DFT results

shorted MFM stack of TiN(110)/o-Hf$_{0.5}$Zr$_{0.5}$O$_2$(001) (Pca21)/TiN(110), cation-ordered monodomain film of 8 cation layers, rocksalt TiN electrodes strained to the film lattice, sharp interfaces, P relative to cubic fluorite by r2SCAN+rVV10 (remark: the same calculation in HSE06 missed its lab check) → electron barrier (interface that the polarization points toward) 0.58 eV
short-circuited RhAl/KNbO$_3$/RhAl (001) heterostructure with Rh-terminated RhAl and with KNbO$_3$ in the tetragonal P4mm phase, 16 cation planes, NbO$_2$/KO terminated (bottom/top), CsCl-type RhAl electrodes strained to the film, abrupt monodomain model, P pointing toward the top interface by RPBE on r2SCAN+rVV10 geometries (remark: the same calculation in HSE06 missed its lab check; the electrode is strained by up to 5.6%; sensitive to the k-mesh; carriers spilled into the film in r2SCAN+rVV10, so barriers and fields reflect a pinned band edge, not the interface) → electron barrier (interface that the polarization points away from) -0.08 eV, electron barrier (interface that the polarization points toward) -0.25 eV, hole barrier (interface that the polarization points away from) 1.72 eV, hole barrier (interface that the polarization points toward) 1.89 eV
a shorted capacitor of polar (Pca21) Hf0.5Zr0.5O2 (001) between W(110) electrodes, 8 cation planes thick, ordered alloy, bcc W strained to fit the film, abrupt single-domain model, polarization counted from cubic fluorite, with Ru in place of the metal of the electrode's first plane at its top interface, polarized toward the top interface by TASK on r2SCAN+rVV10 geometries (remark: the same calculation in HSE06 missed its lab check; an electrode reconstructed) → electron barrier (interface that the polarization points away from) 1.96 eV, electron barrier (interface that the polarization points toward) 2.86 eV, hole barrier (interface that the polarization points away from) 3.41 eV, hole barrier (interface that the polarization points toward) 2.50 eV
a shorted capacitor of polar (Pca21) Hf0.5Zr0.5O2 (111) between Pt(111) electrodes, 6 cation planes thick, ordered alloy, fcc Pt strained to fit the film, abrupt single-domain model, polarization counted from cubic fluorite, with Y in place of all the outermost cations and 1/2 O removed for each outermost cation at its top interface, polarized toward the top interface by r2SCAN+rVV10 (remark: the same calculation in HSE06 missed its lab check; an electrode reconstructed) → electron barrier (interface that the polarization points away from) 2.36 eV, electron barrier (interface that the polarization points toward) 2.71 eV, hole barrier (interface that the polarization points away from) 2.17 eV, hole barrier (interface that the polarization points toward) 1.82 eV
FE PbTiO$_3$ (tetragonal, P4mm, (001) orientation) between the O-terminated (110) faces of two IrO$_2$ electrodes shorted together, 11 cation planes thick, ending in PbO, rutile IrO2 strained to fit the film, single domain by PBEsol on r2SCAN+rVV10 geometries (remark: the same calculation in HSE06 missed its lab check; an electrode reconstructed; an interface reacted) → electron barrier (interface that the polarization points away from) 1.08 eV, electron barrier (interface that the polarization points toward) 0.74 eV, hole barrier (interface that the polarization points away from) 0.60 eV, hole barrier (interface that the polarization points toward) 0.94 eV
zero-bias junction of w-ZnO(0001) with N-terminated HfN(111) on both sides, MFM stack with abrupt interfaces, single-domain FE of 8 cation layers, rock-salt-phase HfN strained to the FE lattice by LDA on r2SCAN+rVV10 geometries (remark: the same calculation in HSE06 missed its lab check; an electrode reconstructed; sensitive to the k-mesh; carriers spilled into the film in r2SCAN+rVV10, so barriers and fields reflect a pinned band edge, not the interface) → electron barrier (interface that the polarization points away from) -1.29 eV, electron barrier (interface that the polarization points toward) -0.45 eV, hole barrier (interface that the polarization points away from) 2.04 eV, hole barrier (interface that the polarization points toward) 1.20 eV
FE Hf$_{0.5}$Zr$_{0.5}$O$_2$(001) (Pca2_1) between Si-terminated CoSi$_2$(001) plates with no voltage across them, 8 cation planes thick, ordered alloy, fluorite-type CoSi2 strained to fit the film, abrupt single-domain model, polarization counted from cubic fluorite, with 1/2 O removed and 1/2 N added for each outermost cation at its top interface, polarized away from the top interface by PBEsol on r2SCAN+rVV10 geometries (remark: the same calculation in HSE06 missed its lab check; the electrode is strained by up to 5.1%) → electron barrier (interface that the polarization points away from) 1.28 eV, electron barrier (interface that the polarization points toward) 1.30 eV, hole barrier (interface that the polarization points away from) 2.73 eV, hole barrier (interface that the polarization points toward) 2.71 eV
ferroelectric Pca2_1 Hf$_{0.5}$Zr$_{0.5}$O$_2$(001) film sandwiched between Mo(110) electrodes under short-circuit conditions, 8 cation planes thick, ordered alloy, bcc Mo strained to fit the film, abrupt single-domain model, polarization counted from cubic fluorite, with W in place of all the outermost cations and 1 O added for each outermost cation at its top interface, polarized toward the top interface by spin-polarized r2SCAN+rVV10 on geometries relaxed without spin (remark: the same calculation in HSE06 missed its lab check) → electron barrier (interface that the polarization points toward) 1.57 eV
ferroelectric Pca2_1 HfO$_2$(111) film sandwiched between Ru(0001) electrodes under short-circuit conditions, 6 cation planes thick, hcp Ru strained to fit the film, abrupt single-domain model, polarization counted from cubic fluorite, with 1 O removed for each outermost cation at its top interface, polarized away from the top interface by HSE06 band edges on the r2SCAN+rVV10 line-up (remark: this method missed its lab check) → electron barrier (interface that the polarization points away from) 2.29 eV, electron barrier (interface that the polarization points toward) 2.73 eV, hole barrier (interface that the polarization points away from) 3.84 eV, hole barrier (interface that the polarization points toward) 3.40 eV
shorted capacitor of tetragonal (P4mm) BaTiO3 (001) on SrO-ended SrRuO3(001) and under TiN(001), 17 cation planes thick, ending in TiO2, cubic perovskite SrRuO3 and rock-salt TiN strained to fit the film, abrupt single-domain model, polarized away from the top interface, reached by spontaneous reversal from the opposite polarity by spin-polarized r2SCAN+rVV10 on geometries relaxed without spin (remark: the same calculation in HSE06 missed its lab check; the top electrode is strained by up to 6.1%; sensitive to spin; carriers spilled into the film in r2SCAN+rVV10, so barriers and fields reflect a pinned band edge, not the interface) → electron barrier (interface that the polarization points away from) 0.00 eV, electron barrier (interface that the polarization points toward) -0.04 eV, hole barrier (interface that the polarization points away from) 2.22 eV, hole barrier (interface that the polarization points toward) 2.26 eV
shorted metal-ferroelectric-metal structure of Pca2_1 HfO$_2$(001) with Ti-terminated TiN(111) as top and bottom electrodes, 8 cation planes thick, rock-salt TiN strained to fit the film, abrupt single-domain model, polarization counted from cubic fluorite, with 1 O removed for each outermost cation at its top interface, polarized toward the top interface by spin-polarized r2SCAN+rVV10 on geometries relaxed without spin (remark: the same calculation in HSE06 missed its lab check; electrons in the film probably pin an interface's barrier) → electron barrier (interface that the polarization points away from) 1.00 eV, electron barrier (interface that the polarization points toward) 0.27 eV, hole barrier (interface that the polarization points away from) 3.93 eV, hole barrier (interface that the polarization points toward) 4.65 eV
MFM capacitor at 0 V (ferroelectric: Pca21 Hf$_{0.5}$Zr$_{0.5}$O$_2$ (111), both electrodes: Rh (111)), 6 cation planes thick, ordered alloy, fcc Rh strained to fit the film, abrupt single-domain model, polarization counted from cubic fluorite, with 1/2 O removed and 1/2 N added for each outermost cation at its top interface, polarized away from the top interface by r2SCAN+rVV10 (remark: the same calculation in HSE06 missed its lab check) → electron barrier (interface that the polarization points away from) 1.86 eV, electron barrier (interface that the polarization points toward) 2.18 eV, hole barrier (interface that the polarization points away from) 2.73 eV, hole barrier (interface that the polarization points toward) 2.41 eV
short-circuited Mo(110)/wurtzite Al$_{0.67}$Sc$_{0.33}$N(0001)/Mo(110) capacitor, 8 cation planes thick, ordered alloy with zigzag chains of the rarer cation, at +2% biaxial strain, bcc Mo strained to fit the film, abrupt single-domain model by PBEsol on r2SCAN+rVV10 geometries (remark: the same calculation in HSE06 missed its lab check; the electrode is strained by up to 5.7%) → electron barrier (interface that the polarization points away from) 0.56 eV, electron barrier (interface that the polarization points toward) 0.78 eV, hole barrier (interface that the polarization points away from) 1.81 eV, hole barrier (interface that the polarization points toward) 1.58 eV
shorted MFM stack of RuAl(110)/o-Hf$_{0.5}$Zr$_{0.5}$O$_2$(001) (Pca21)/RuAl(110), 8 cation planes thick, ordered alloy, CsCl-type RuAl strained to fit the film, abrupt single-domain model, polarization counted from cubic fluorite, with 1/2 O added and 1/2 H added for each outermost cation at its top interface, polarized away from the top interface by PBEsol with a finer k-mesh on r2SCAN+rVV10 geometries (remark: the same calculation in HSE06 missed its lab check) → electron barrier (interface that the polarization points away from) 1.37 eV, electron barrier (interface that the polarization points toward) 1.47 eV, hole barrier (interface that the polarization points away from) 2.67 eV, hole barrier (interface that the polarization points toward) 2.58 eV
a shorted capacitor of tetragonal (P4mm) BaTiO3 (001) on SrO-ended SrRuO3(001) and under Pd(001), 17 cation planes thick, ending in TiO2, cubic perovskite SrRuO3 and fcc Pd strained to fit the film, abrupt single-domain model, polarized away from the top interface by TASK on r2SCAN+rVV10 geometries (remark: the same calculation in HSE06 missed its lab check; sensitive to spin; a band edge is near the Fermi level in r2SCAN+rVV10, so carriers may spill into the film) → electron barrier (interface that the polarization points away from) 0.66 eV, electron barrier (interface that the polarization points toward) 0.27 eV, hole barrier (interface that the polarization points away from) 1.95 eV, hole barrier (interface that the polarization points toward) 2.34 eV
wurtzite-phase AlN (0001) layer between two grounded Ru (0001) contacts, 8 cation planes thick, hcp Ru strained to fit the film, abrupt single-domain model, with 1/3 N removed for each outermost cation at its top interface, polarized toward the top interface by r2SCAN+rVV10 (remark: the same calculation in HSE06 missed its lab check) → electron barrier (interface that the polarization points away from) 2.93 eV, electron barrier (interface that the polarization points toward) 0.44 eV, hole barrier (interface that the polarization points away from) 1.91 eV, hole barrier (interface that the polarization points toward) 4.40 eV
wurtzite-phase Zn$_{0.67}$Mg$_{0.33}$O (0001) layer between two grounded Ti (0001) contacts, hcp titanium contacts strained to fit a film 8 cation layers thick, ordered alloy with the less common cation in zigzag chains, single polarization domain by LDA on r2SCAN+rVV10 geometries (remark: the same calculation in HSE06 missed its lab check; an electrode reconstructed; an interface reacted; a band edge is near the Fermi level in r2SCAN+rVV10, so carriers may spill into the film) → electron barrier (interface that the polarization points away from) -0.62 eV, electron barrier (interface that the polarization points toward) -0.40 eV, hole barrier (interface that the polarization points away from) 2.27 eV, hole barrier (interface that the polarization points toward) 2.06 eV
zero-bias junction of w-Al$_{0.67}$Sc$_{0.33}$N(0001) with Ti-terminated TiN(111) on both sides, 8 cation planes thick, ordered alloy with zigzag chains of the rarer cation, rock-salt TiN strained to fit the film, single domain, with 1/3 F added for each outermost cation at its top interface, polarized toward the top interface by r2SCAN+rVV10 (remark: the same calculation in HSE06 missed its lab check; the electrode is strained by up to 5.6%) → electron barrier (interface that the polarization points away from) 0.58 eV, electron barrier (interface that the polarization points toward) 1.28 eV, hole barrier (interface that the polarization points away from) 2.73 eV, hole barrier (interface that the polarization points toward) 2.03 eV
shorted MFM stack of ZrN(110)/o-Hf$_{0.5}$Zr$_{0.5}$O$_2$(001) (Pca21)/ZrN(110), cation-ordered monodomain film of 8 cation layers, rocksalt ZrN electrodes strained to the film lattice, sharp interfaces, P relative to cubic fluorite by TASK on r2SCAN+rVV10 geometries (remark: the same calculation in HSE06 missed its lab check; the electrode is strained by up to 6.4%; an electrode reconstructed) → electron barrier (interface that the polarization points away from) 1.21 eV, electron barrier (interface that the polarization points toward) 0.93 eV, hole barrier (interface that the polarization points away from) 4.13 eV, hole barrier (interface that the polarization points toward) 4.41 eV
short-circuited metal/insulator/metal stack of monoclinic P21/c HfO$_2$(001) with O-terminated RuO$_2$(100) contacts on both sides, 8 cation planes thick, clamped to the polar phase's lattice, twofold axis a along the polar phase's long axis, rutile RuO2 strained to fit the film, single domain by PBEsol with a finer k-mesh on r2SCAN+rVV10 geometries (remark: the same calculation in HSE06 missed its lab check; an electrode reconstructed; an interface reacted) → electron barrier (mean of both interfaces) 2.59 eV, hole barrier (mean of both interfaces) 1.46 eV
MFM capacitor at 0 V (ferroelectric: tetragonal P4mm KNbO$_3$ (001), both electrodes: Ag (001)), 17 cation planes thick, ending in NbO2, fcc Ag strained to fit the film, started as one domain, polarity named as it started by PBEsol on r2SCAN+rVV10 geometries (remark: the same calculation in HSE06 missed its lab check; the film split into two opposed domains, so its polarization and field are only means; sensitive to the k-mesh; carriers spilled into the film in r2SCAN+rVV10, so barriers and fields reflect a pinned band edge, not the interface; rough, as the potential in the film isn't linear) → electron barrier (interface that the polarization points away from) -0.50 eV, electron barrier (interface that the polarization points toward) -0.46 eV, hole barrier (interface that the polarization points away from) 2.01 eV, hole barrier (interface that the polarization points toward) 1.97 eV
a shorted capacitor of wurtzite ZnO (0001) between W-ended WN(0001) electrodes, 8 cation planes thick, NiAs-type WN strained to fit the film, single domain by LDA on r2SCAN+rVV10 geometries (remark: the same calculation in HSE06 missed its lab check; an interface reacted; carriers spilled into the film in r2SCAN+rVV10, so barriers and fields reflect a pinned band edge, not the interface) → electron barrier (interface that the polarization points away from) 0.00 eV, electron barrier (interface that the polarization points toward) -1.36 eV, hole barrier (interface that the polarization points away from) 0.77 eV, hole barrier (interface that the polarization points toward) 2.12 eV
ferroelectric Pca2_1 ZrO$_2$(111) film sandwiched between Ru(0001) electrodes under short-circuit conditions, 6 cation planes thick, hcp Ru strained to fit the film, abrupt single-domain model, polarization counted from cubic fluorite, with 1 O removed for each outermost cation at its top interface, polarized away from the top interface by TASK on r2SCAN+rVV10 geometries (remark: the same calculation in HSE06 missed its lab check) → electron barrier (interface that the polarization points away from) 1.70 eV, electron barrier (interface that the polarization points toward) 2.15 eV, hole barrier (interface that the polarization points away from) 3.38 eV, hole barrier (interface that the polarization points toward) 2.92 eV
shorted metal-ferroelectric-metal structure of Pca2_1 Hf$_{0.5}$Zr$_{0.5}$O$_2$(001) with O-terminated RuO$_2$(100) as top and bottom electrodes, 8 cation planes thick, ordered alloy, rutile RuO2 strained to fit the film, abrupt single-domain model, polarization counted from cubic fluorite, with 1/2 H added for each outermost cation at its top interface, polarized away from the top interface by spin-polarized r2SCAN+rVV10 on geometries relaxed without spin (remark: the same calculation in HSE06 missed its lab check; sensitive to spin) → electron barrier (interface that the polarization points away from) 3.07 eV, electron barrier (interface that the polarization points toward) 1.89 eV, hole barrier (interface that the polarization points away from) 1.52 eV, hole barrier (interface that the polarization points toward) 2.70 eV